First-principles data

When Nb2CS2 (space group R-3m) is calculated with r2SCAN+rVV10, the crystallographic density Dx is 5.47 g/cm3, the energy of cohesion is 6.50 eV per atom and the electronic density of states at the Fermi level N(EF) is 0.16 per eV per atom.

When Y2Ru2Al (space group Cmce) is calculated with DFT-r2SCAN, the net magnetization is 0.00 μB per atom.